Simulation summary

formula; space group; case; method; remark; result
silver monofluorophosphate (Ag2PO3F); C2/c, monoclinic; C atom occupying an O lattice site, 8f lattice site located at 0.18, 0.34, 0.32; r2SCAN with HSE06 band edges; -; "number of unpaired spins in charge state +1 1; number of unpaired spins in charge state -1 1; number of unpaired spins in charge state -2 0.00"
Ba3ThSe5S2; Imm2, orthorhombic; Br atom occupying a S lattice site; r2SCAN+rVV10 with HSE06 band edges; -; "number of unpaired spins in charge state +1 0.00; number of unpaired spins in charge state 0 1; number of unpaired spins in charge state -1 0.00"
SnTe3O8; Ia-3; N on O's site, site 16c at 0.17 0.17 0.17; r2SCAN with HSE06 band edges; -; "number of unpaired spins in charge state +3 0.00; number of unpaired spins in charge state +2 1; number of unpaired spins in charge state +1 0.00; number of unpaired spins in charge state -1 0.00"
C10H12La2O16; P2_1/c, monoclinic; H vacancy, 4e Wyckoff site, (x, y, z) = (0.3, 0.72, 0.01); r2SCAN+rVV10 with HSE06 band edges; -; "number of unpaired spins in charge state +1 0.00; number of unpaired spins in charge state 0 1; number of unpaired spins in charge state -1 0.00"
aluminum vanadate (AlVO4); P-1, triclinic; Si atom occupying an Al lattice site, 2i site at (0.46, 0.38, 0.71); r2SCAN with HSE06 band edges; further charges may be stable; "number of unpaired spins in charge state +1 0.00; number of unpaired spins in charge state 0 1"
Ba2MgBi2; Cmc2_1, orthorhombic; O atom occupying a Bi lattice site, site at 0 0.17 0.73, multiplicity 4, Wyckoff letter a; r2SCAN+rVV10 with HSE06 band edges; -; "number of unpaired spins in charge state +1 0.00; number of unpaired spins in charge state 0 1"
half-Heusler TmPtSb; -; Sb vacancy; r2SCAN with HSE06 band edges; -; "number of unpaired spins in charge state +1 0.00; number of unpaired spins in charge state 0 1; number of unpaired spins in charge state -1 2"
BaTaF7; Pa-3; W on Ta's site; r2SCAN with HSE06 band edges; -; "number of unpaired spins in charge state +1 0.00; number of unpaired spins in charge state 0 1; number of unpaired spins in charge state -1 2"
ScAl7N8; Cm; N on Al's site, site 2a at 0.51 0 0.01; r2SCAN with HSE06 band edges; -; "number of unpaired spins in charge state +2 0.00; number of unpaired spins in charge state 0 0.00; number of unpaired spins in charge state -1 1; number of unpaired spins in charge state -2 0.00; number of unpaired spins in charge state -3 1; number of unpaired spins in charge state -4 0.00"
Mg2ZnTe3; Cc; Al on Zn's site; r2SCAN+rVV10 with HSE06 band edges; -; "number of unpaired spins in charge state +1 0.00; number of unpaired spins in charge state 0 1; number of unpaired spins in charge state -1 0.00"
Ba2CaPd3O6; Fmmm, orthorhombic; F atom occupying an O lattice site, 32p site (0.19, 0.12, 0.4); r2SCAN with HSE06 band edges; further charges may be stable; "number of unpaired spins in charge state +1 0.00; number of unpaired spins in charge state 0 1; number of unpaired spins in charge state -1 0.00"
hexagonal yttrium oxide; P-3m1, trigonal; Zr atom occupying an Y lattice site; r2SCAN with HSE06 band edges; -; "number of unpaired spins in charge state +1 0.00; number of unpaired spins in charge state 0 1; number of unpaired spins in charge state -1 0.00"
ordered W0.5Mo0.5Se2; P-3m1, trigonal; Se vacancy, Wyckoff position 2d (1/3, 2/3, 0.44); r2SCAN+rVV10 with HSE06 band edges; -; "number of unpaired spins in charge state 0 0.00; number of unpaired spins in charge state -1 1"
hafnium oxide (HfO2); Pca2_1, orthorhombic; Fe interstitial defect; r2SCAN with HSE06 band edges; further charges may be stable; "number of unpaired spins in charge state +4 2; number of unpaired spins in charge state +3 1; number of unpaired spins in charge state +2 0.00; number of unpaired spins in charge state +1 3; number of unpaired spins in charge state -1 1; number of unpaired spins in charge state -2 0.00"
Y4Ti3GeO14; R-3m, rhombohedral; Y vacancy, site at 0 0 0, multiplicity 3, Wyckoff letter a; r2SCAN with HSE06 band edges; -; "number of unpaired spins in charge state +3 0.00; number of unpaired spins in charge state +1 2; number of unpaired spins in charge state 0 1; number of unpaired spins in charge state -1 0.00; number of unpaired spins in charge state -3 0.00"
Ca2Ge7O16; P-4b2, tetragonal; Ca vacancy; r2SCAN with HSE06 band edges; further charges may be stable; "number of unpaired spins in charge state +3 1; number of unpaired spins in charge state +2 0.00; number of unpaired spins in charge state +1 1; number of unpaired spins in charge state 0 0.00; number of unpaired spins in charge state -1 1; number of unpaired spins in charge state -2 0.00"
gudmundite (FeSbS); -; Fe vacancy; r2SCAN with HSE06 band edges; further charges may be stable; "number of unpaired spins in charge state +1 1; number of unpaired spins in charge state 0 2; number of unpaired spins in charge state -1 3; number of unpaired spins in charge state -2 2"
chalcopyrite CuInSe2; I-42d; Se on In's site; r2SCAN with HSE06 band edges; -; "number of unpaired spins in charge state +1 0.00; number of unpaired spins in charge state 0 1; number of unpaired spins in charge state -1 0.00"
orthorhombic zinc silicon nitride; Pna2_1, orthorhombic; Si on the Zn site; r2SCAN with HSE06 band edges; -; "number of unpaired spins in charge state +2 0.00; number of unpaired spins in charge state +1 1; number of unpaired spins in charge state 0 0.00"
Zn3BeS4; I-42m, tetragonal; Li atom occupying a Be lattice site; r2SCAN with HSE06 band edges; -; "number of unpaired spins in charge state +1 0.00; number of unpaired spins in charge state 0 1; number of unpaired spins in charge state -1 0.00"
orthorhombic calcium stannate; -; Ca vacancy; r2SCAN with HSE06 band edges; further charges may be stable; "number of unpaired spins in charge state +2 0.00; number of unpaired spins in charge state -1 1; number of unpaired spins in charge state -2 0.00"
kyawthuite (bismuth antimonate); -; Sb self-interstitial; r2SCAN with HSE06 band edges; further charges may be stable; "number of unpaired spins in charge state +5 0.00; number of unpaired spins in charge state +3 0.00; number of unpaired spins in charge state +2 1; number of unpaired spins in charge state +1 0.00"
calcium peroxide (CaO2); C2/c, monoclinic; F atom occupying an O lattice site; r2SCAN with HSE06 band edges; -; "number of unpaired spins in charge state +1 0.00; number of unpaired spins in charge state 0 1; number of unpaired spins in charge state -1 0.00"
ordered ZnTe0.25Se0.75; P-43m, cubic; Te on the Zn site; r2SCAN+rVV10 with HSE06 band edges; -; "number of unpaired spins in charge state +2 0.00; number of unpaired spins in charge state +1 1; number of unpaired spins in charge state 0 0.00; number of unpaired spins in charge state -1 1; number of unpaired spins in charge state -2 0.00"
LiZn(CO3)(OH); Pmn2_1, orthorhombic; Al atom occupying a Zn lattice site; r2SCAN with HSE06 band edges; further charges may be stable; "number of unpaired spins in charge state +1 0.00; number of unpaired spins in charge state 0 1"
chalcopyrite beryllium silicon nitride; -; Si self-interstitial; r2SCAN with HSE06 band edges; -; "number of unpaired spins in charge state +4 0.00; number of unpaired spins in charge state +2 0.00; number of unpaired spins in charge state +1 1; number of unpaired spins in charge state 0 0.00"
MgCuP; Pnma, orthorhombic; Ni atom occupying a Mg lattice site; r2SCAN with HSE06 band edges; further charges may be stable; "number of unpaired spins in charge state 0 2; number of unpaired spins in charge state -1 1"
calcite-type indium borate; R-3c, rhombohedral; Sn atom occupying an In lattice site; r2SCAN with HSE06 band edges; further charges may be stable; "number of unpaired spins in charge state +1 0.00; number of unpaired spins in charge state 0 1"
Cd2GeSiP4; I-4; As on Si's site; r2SCAN with HSE06 band edges; -; "number of unpaired spins in charge state +1 0.00; number of unpaired spins in charge state 0 1; number of unpaired spins in charge state -1 0.00"
hexagonal tungsten bronze-type aluminum fluoride; -; Ti atom occupying an Al lattice site, on the 8d position, fractional coordinates 0.25, 0.25, 0; r2SCAN with HSE06 band edges; -; "number of unpaired spins in charge state +1 0.00; number of unpaired spins in charge state 0 1; number of unpaired spins in charge state -1 2"
potassium beryllium phosphate (KBePO4); Pna2_1, orthorhombic; K vacancy; r2SCAN with HSE06 band edges; further charges may be stable; "number of unpaired spins in charge state 0 1; number of unpaired spins in charge state -1 0.00"
lead tetraborate (PbB4O7); Pmn2_1, orthorhombic; B self-interstitial; r2SCAN with HSE06 band edges; further charges may be stable; "number of unpaired spins in charge state +3 0.00; number of unpaired spins in charge state +2 1; number of unpaired spins in charge state +1 0.00"